Computed values

| compound | space group | method | result |
|---|---|---|---|
| monoclinic Ge<sub>3</sub>SiSn<sub>4</sub> | Cm, monoclinic | GGA-PBE | average distance from Si to its 4 nearest neighbors 2.637 angstrom; average distance from Sn to its 4 nearest neighbors 2.739 angstrom |
| monoclinic Ge<sub>2</sub>N<sub>8</sub>SiSn<sub>3</sub> | C2, monoclinic | GGA-PBEsol | average distance from Si to its 4 nearest neighbors 1.785 angstrom; average distance from Sn to its 4 nearest neighbors 2.034 angstrom |
| monoclinic Pb<sub>5</sub>SiSn<sub>2</sub> | Pm, monoclinic | GGA-PBE | average distance from Si to its 4 nearest neighbors 2.797 angstrom; average distance from Pb to its 4 nearest neighbors 2.954 angstrom |
| monoclinic C<sub>10</sub>Ge<sub>7</sub>SiSn<sub>2</sub> | C2, monoclinic | r²SCAN | average distance from Si to its 4 nearest neighbors 1.916 angstrom; average distance from Ge to its 4 nearest neighbors 1.993 angstrom |
| monoclinic CdO<sub>7</sub>Si<sub>2</sub>Sn | C2, monoclinic | GGA-PBE | average distance from Si to its 4 nearest neighbors 1.645 angstrom |
| monoclinic Ge<sub>2</sub>N<sub>4</sub>Si | Pm, monoclinic | GGA-PBEsol | average distance from Si to its 4 nearest neighbors 1.755 angstrom |
| monoclinic O<sub>6</sub>Si<sub>2</sub>Ti | C2, monoclinic | GGA-PBE | average distance from Si to its 4 nearest neighbors 1.633 angstrom; average distance from Ti to its 4 nearest neighbors 1.816 angstrom |
| CdSnSiGeO7 | P1 | r²SCAN | average distance from Si to its 4 nearest neighbors 1.634 angstrom |